First-principles data

## bare Pt(111), O atom (bonded to 3 Pt of the surface) of the adsorbed product of the step RuO4 → RuO3* + O*, coverage 0.94 per nm²
r2SCAN+rVV10 results
remark: the program warned about the relaxation's electronic state; the product may have lower forms
shortest bond length O-Pt (to the surface): 2.02 Å
longest bond length O-Pt (to the surface): 2.03 Å
height above the adsorbate-free surface's top heavy atom: 1.1 Å